m-ZrO2, missing oxygen atom, charge -1, spin 1/2, on the O site with 4 Zr at a mean 2.21 Å, about C1 symmetry, nucleus: Zr with 6 O at 2.11 to 2.22 Å, 3.31 Å from the atom with the most spin; HSE06 (remark: hardly checked against measurements for such a metal; much of the isotropic part may be the PAW potential's error; the isotropic part is numerically unsure by about 3 MHz; the orbital term is left out, and may be large; the isotropic part lacks core polarization); a_iso(⁹¹Zr) 29.9 MHz